DFT results

SnGe2 in #164, -1% (0001) biaxial strain / HSE / computed band-gap energy 0.0 eV
Sr2SbAs5 in #8 / r²SCAN+D3(BJ) / ΔH_mix relative to SrSb3 (C2/m) and SrAs3 (C2/m) 5.441 meV atom⁻¹